{"compound": "hexagonal LaAuBi", "space_group": "P6_3/mmc, hexagonal", "method": "r²SCAN+rVV10", "Fermi-level DOS including spin-orbit effects [per eV per atom]": 0.05}
{"compound": "orthorhombic Y5Hf", "space_group": "Cmmm, orthorhombic", "method": "r²SCAN", "Fermi-level DOS including spin-orbit effects [per eV per atom]": 1.20, "cohesive energy including spin-orbit coupling [eV per atom]": 4.24}